When defect chalcopyrite CdGa2S4 (I-4) is calculated with r2SCAN, the Kurtz–Perry effective second-harmonic generation coefficient d_KP is 13.9 pm/V, the max. d_SHG (all polarizations parallel) is 19.0 pm/V and the Miller coefficient is 0.168 pm/V. When the neodymium copper tin sulfide Nd3CuSnS7 (P6_3, No. 173) is calculated with r2SCAN, the Kurtz–Perry effective second-harmonic generation coefficient d_KP is 3.11 pm/V, the max. d_SHG (all polarizations parallel) is 4.54 pm/V and the Miller coefficient is 0.014 pm/V.